DFT results

| Crystal | Symmetry | Case | Theory | Remark | Result |
|---|---|---|---|---|---|
| [In(C2H3N3)(H2O)5]3+ = [In(C2H3N3)(OH)(H2O)4]2+ + H+ (aqueous) | - | ligand, in any protonation state: 1,2,4-triazole | PBE0-D3(BJ)/SMD//B3LYP-D4 with no outer waters and a literature proton hydration energy | the same calculation in ωB97M-V/SMD missed its lab check; the method's mean absolute error on like measurements is 4.1 log units | pKa (25 °C) 0.7 |
| YRhSi | Pnma | r²SCAN meta-GGA geometry, axes labelled c, a, b from longest to shortest | PBEsol | - | average carrier speed at the Fermi level 3.69 ×10⁵ m/s |
| amorphous Si3N4 with 4.3 NH2 and 4.3 NH per nm² | - | C atom (in CO; bonded to O, and to N and Si of the surface) of reacted CO (inserted into a surface Si-N bond), coverage 0.86 per nm² | r2SCAN on r2SCAN+rVV10 geometries | one small patch, and a learned potential made the glass; the surface is metastable, as it has a lower form; other products may be lower | net Bader charge of the carbon atom in the ground state 0.84 e |
| cluster of 6 In atoms on the bare (0001) surface of α-Al2O3 | - | unreacted with the surface | PBEsol | the same calculation in r2SCAN+rVV10 missed its lab check; the flat form isn't level | energy of the heaped or upright form less the flat-lying form -0.21 eV |
| the reaction Al(CH3CH(CH2)CH3)Cl* → Al(CH3CH(CH2)CH3)* + Cl* on Al/Rh-terminated RhAl(110) | - | - | r2SCAN+rVV10//rev-vdW-DF2 | this method puts whole depositions too far uphill | reaction energy E_rxn, non-interacting separate adsorbates -0.15 eV |
| bare Ru(0001) | - | reaction HfCp(NMe2)3 → C11H22HfN3* + H* (by C-H scission; HfCp(NMe2)3 = (cyclopentadienyl)tris(dimethylamido)hafnium) at a full inhibitor layer of trimethylamine (bound by NMe3 → C3H8N* + ½ H2; 3.2 per nm²), 1.57 nm² cell | r2SCAN+rVV10 | an unconfirmed saddle; the inhibitors move aside, over an unknown barrier | atoms-in-molecules (AIM) charge of the reacting Ru atom at the transition state 0.05 e; atoms-in-molecules (AIM) charge of the reacting C atom at the transition state 0.24 e; atoms-in-molecules (AIM) charge of the reacting H atom at the transition state -0.08 e |
| gas-phase reaction Zr(N(CH3)2)4 + HOSiH2OSiH2OH → Zr(OSiH2OSiH2OH)(N(CH3)2)3 + HN(CH3)2 | - | path: proton relay through the neighboring OH; second reactant: a molecular model of a pair of neighbouring silanols; surface modeled: silica | transition-state theory with Eckart tunneling on ωB97M-V//ωB97X-D3(BJ) | not checked against measurements; the direct proton transfer may be lower; overstated, as the saddle lies below the reactants | decadic logarithm of the fraction of reactive collisions in the infinite-pressure limit at 100 °C -0.1; decadic logarithm of the fraction of reactive collisions in the infinite-pressure limit at 200 °C -1.2; decadic logarithm of the fraction of reactive collisions in the infinite-pressure limit at 300 °C -2.3; decadic logarithm of the fraction of reactive collisions in the infinite-pressure limit at 400 °C -3.2 |
| B2 nickel monoaluminide | - | nickel vacancy (V(Ni)) | PBEsol | not checked against measurements | trace of the relaxation volume tensor -3.1 Å3; dE_f/dε for biaxial strain in the (001) plane, tension positive 23 meV/%; ∂E_form/∂ε for [100] uniaxial loading with free lateral relaxation, tensile strain positive 7 meV/% |